Calculated properties

| Crystal | Space group | Case | Functional | Remark | Result |
|---|---|---|---|---|---|
| Ti5Se4 | I4/m | Bi_Ti defect (7-fold site), 10% Bi substitution | HSE | - | density of states within about 0.4 eV of the Fermi energy 0.446 states/eV per atom |
| TiCo2NiSi5 | P3m1 | neutral Va_Ni defect, 36-atom simulation cell | GGA-PBEsol | - | density of states within about 0.4 eV of the Fermi energy 0.402 states/eV per atom |
| Ag2Te3 | Immm | (010) surface, 13.0 Å film | PBEsol+D3(BJ) | doubtful | density of states within about 0.2 eV of the Fermi energy 0.338 states/eV per atom |
| NbAu | Cmme | Mo substituting for Nb, 1 in 16 | GGA-PBEsol | - | density of states within about 0.4 eV of the Fermi energy 0.614 states/eV per atom |